At the RPBE ΔSCF on r2SCAN+rVV10 geometries level, a surface Cu atom (bonded to H and 11 Cu; 1.0 Å below the adsorbate-free surface's top heavy atom) beside the adsorbed product of the step N2H4 → NHNH2* + H* (N2H4 dissociates at a bond to H) on bare Cu(110) slab (coverage 0.93 per nm²) (remark: the product may have lower forms) shows an EB(Cu 2p3/2) (EF = 0, calibrated to one experimental line) of 932.73 eV and a Cu 2p3/2 relative binding energy (substrate line set to zero) of -0.08 eV.

According to r2SCAN ΔSCF on r2SCAN+rVV10 geometries, a Cu atom (in C5HCuF6O2; bonded to 2 O, and to 3 Si of the surface) of the adsorbed product of the step Si-H* + Cu(hfac)2 → Si-Cu(hfac)* + Hhfac on H-covered Si(100)-p(2×1) with all dimers doubly occupied (one H per dimer Si) (coverage 0.85 per nm²) (remark: its lab check passed, but had no case like this; its calibration, in a metal, may not carry over; the product may have lower forms; less sure for a transition metal in a compound) has a binding energy Eb of the copper 2p3/2 level with respect to the vacuum level of the surface without adsorbates (calibrated to one measured line) of 937.58 eV.